{"compound": "CaSbAsO6", "space_group": "P-31m, No. 162", "method": "LDA", "CBM effective mass [m0]": 0.46}
{"compound": "WC-type MoC", "method": "PBEsol", "single-crystal elastic constant C13 [GPa]": 178.1, "single-crystal elastic constant C33 [GPa]": 891.1, "single-crystal elastic constant C44 [GPa]": 275.9, "Poisson's ratio (Voigt–Reuss–Hill average)": 0.220, "longitudinal wave speed cL in a polycrystal [km s⁻¹]": 8.972, "polycrystalline shear wave velocity [km s⁻¹]": 5.374, "lab value": "MoC (hexagonal): Poisson's ratio 0.204"}
{"compound": "ScAgTiSe4", "space_group": "Imma, No. 74", "method": "PBEsol+DMFT", "long-time d-shell moment in the paramagnet (maximum over sites) [Bohr magnetons]": 0.060, "highest instantaneous on-site magnetic moment of the d electrons [Bohr magnetons]": 1.445}
{"compound": "Sc5GeSeS4", "space_group": "C2/m, No. 12", "system": "+3.6% equibiaxial strain in (010)", "method": "TM", "average DOS within approximately ±0.4 eV of the Fermi level [states/eV per atom]": 0.250}